Computed values

Task: estimate the r²SCAN result for tetragonal TiRh₄Be₃ (space group P4/mmm).
Answer: net magnetic moment μ 0.00 Bohr magnetons per atom

Q: What does the study of a defect in HSE06 (with r²SCAN's lattice and size correction) give for a N_Ge center in orthorhombic BaGe₂O₅ (space group Cmce)?
A: The HSE06 donor ionization energy is 1.32 eV, the HSE06 defect acceptor level above the VBM is 2.64 eV and the ionisation energy of the defect's deepest level with respect to the nearer band edge (HSE06) is 1.32 eV.

Task: estimate the r²SCAN result for triclinic Mg₄AuTi₅O₁₆ (space group P1).
Answer: formation energy from the elements -2.79 eV/atom

Task: estimate the r²SCAN result for orthorhombic YAlC (space group Cmcm).
Answer: K_0 107 GPa

Task: estimate the r²SCAN result for Hf2Al3C4 (space group P63/mmc).
Answer: average volume per atom 11.7 A^3/atom

Task: estimate the r²SCAN result for triclinic Ca₄Ti₄O₁₁ (space group P1).
Answer: net magnetic moment μ 0.10 Bohr magnetons per atom

Task: estimate the r²SCAN result for a tetragonal Ba₄Mg(CN₂)₄F₂(110) slab (space group I4̄) (remark: may be polar).
Answer: surface energy per unit area 1.01 J/m2

Q: What does r²SCAN give for La4Sn5Si2 (space group P2/m)?
A: The average volume per atom is 28.1 A^3/atom.

Task: estimate the r²SCAN result for CaPb3Te4 (space group Pm-3m).
Answer: D_calc 7.07 g/cc, decomposition energy ΔE_d (compound minus competing phases) 5 meV atom⁻¹ and cohesive energy (E_coh) 3.31 eV/atom

Task: estimate the r²SCAN result for LaWN3 (space group R3c).
Answer: average volume per atom 13.0 A^3/atom

Task: estimate the a search for surface states (r²SCAN) result for monoclinic Cd₂Ge₂AsP₃ (space group C2) (remark: may differ on a face or cut of like energy).
Answer: calculated extent of unoccupied surface states into the band gap 0.14 eV, calculated extent of occupied surface states into the band gap 0.00 eV and calculated portion of the bandgap spanned by surface states 0.14 eV

Q: What does r²SCAN+rVV10 give for tetragonal Cu₆MnWSe₈ (space group P4̄m2)?
A: The D_calc is 6.14 g/cc, the decomposition energy ΔE_d (compound minus competing phases) is 22 meV atom⁻¹, the cohesive energy (E_coh) is 3.99 eV/atom and the Fermi-level density of states is 0.21 per eV per atom.

Q: What does DD-RSH-CAM with spin-orbit coupling give for defect chalcopyrite HgGa₂S₄ (space group I4̄)?
A: The calculated energy by which the lowest direct gap exceeds the band gap with the DD-RSH-CAM functional is 0.00 eV.

Task: estimate the r²SCAN result for the (21-30) surface of KCa(CO3)F (space group P-6m2).
Answer: surface energy per unit area 0.54 J/m2

Task: estimate the r²SCAN result for monoclinic Hg₂₄Zn₇PdSe₃₂ (space group C2).
Answer: average volume per atom 27.7 A^3/atom

Task: estimate the HSE06 result for tetragonal LiTlTe₂ (space group I4̄2d).
Answer: calculated band gap E_g 1.43 eV

Q: What does r²SCAN+rVV10 give for the (001) surface of Cs2Mg3SnP4 (space group Ibam)?
A: The surface energy per unit area is 0.36 J/m2.

Task: estimate the HSE06 result for beta-Li₂BeSiO₄.
Answer: net magnetic moment μ 0.00 Bohr magnetons per atom

Task: estimate the r²SCAN+rVV10 result for orthorhombic ordered CdSe₀.₂S₀.₈ (space group Cmc2₁).
Answer: K_0 61 GPa

Q: What does r²SCAN give for a rhombohedral Sr₆La₂Al₅Ta₃O₂₄(101̄1) slab (space group R3̄m) (remark: from the mean of two faces 1.7 eV apart)?
A: The E_vac − E_VBM (semilocal DFT) is 4.96 eV and the electron affinity (semilocal DFT) is 1.00 eV.

Task: estimate the r²SCAN result for hexagonal KAg₂In₃ (space group P6/mmm).
Answer: average volume per atom 25.4 A^3/atom

Q: What does r²SCAN+rVV10 give for Mg2InSbN4 (space group Pmn21)?
A: The formation energy from the elements is -0.49 eV/atom.

Q: What does r²SCAN give for a Cᵢ center in tetragonal ZnIn₂GeN₄ (space group I4̄2m)?
A: The excess volume of the cell with one added C atom over the pristine cell is 18.5 Å^3 and the change in total magnetization of the cell upon insertion of one C atom is 0.81 Bohr magnetons.

Q: What does r²SCAN give for a tetragonal BaPdSi₃(100) slab (space group I4mm)?
A: The surface energy per unit area is 0.78 J/m2.

Task: estimate the r²SCAN result for trigonal Hf₃TaAl₂C₂ (space group P3m1).
Answer: average volume per atom 15.9 A^3/atom

Task: estimate the RPBE result for a rhombohedral Ga₂Hf₅N₃(0001) slab (space group R3̄m) (slab: large).
Answer: DFT (RPBE) adsorption energy for H* -1.224 eV

Task: estimate the r²SCAN+rVV10 result for Zr2Ga3 (space group Fdd2) (face: (1 0 0), rich: Ga).
Answer: surface formation energy of the most stable termination of the (100) facet at the upper limit of the gallium chemical potential 1.77 J/m2

Task: estimate the the study of a defect (r²SCAN, against HSE06's band edges) result for a Ge_S center in tetragonal ordered Cd₀.₅Zn₀.₅S (space group P4̄m2).
Answer: mid-gap defect formation energy in the most favourable chemical-potential limit 2.43 eV

Task: estimate the r²SCAN result for monoclinic Nb₅In₂ (space group C2/m).
Answer: formation energy from the elements -0.03 eV/atom

Task: estimate the r²SCAN result for orthorhombic La₃Si (space group Pnma).
Answer: K_0 33 GPa

Task: estimate the r²SCAN result for trigonal Sc₃Bi₂Te (space group P3̄m1).
Answer: shear modulus μ 38 GPa and Young's modulus (Y) 95 GPa

Q: What does r²SCAN+U+rVV10 give for RbGdW2O8 (space group C2/c)?
A: The formation energy from the elements is -2.71 eV/atom.